Simulation summary

(2̄01) slab in vacuum with 6 cation layers cleaved from bulk θ-Al₂O₃ (space group C2/m), indexing cell 11.8 × 2.9 × 5.6 Å, surface cell 2×1, H₂O coverage per face: 2 per 41 Å²; PBEsol on r2SCAN+rVV10 geometries (remark: not checked against measurements; sensitive to the arrangement of H); absolute value of the vacuum-level discontinuity across the film 0.01 eV
free-standing (100) slab of cubic (Fm-3m) ZrO₂ with 6 cation layers, 1 H₂O adsorbed on each surface per 26 Å² cell; LDA on r2SCAN+rVV10 geometries (remark: not checked against measurements; the film left that phase as it relaxed, and what it became depends on the search; sensitive to the arrangement of H); absolute value of the vacuum-level discontinuity across the film 0.00 eV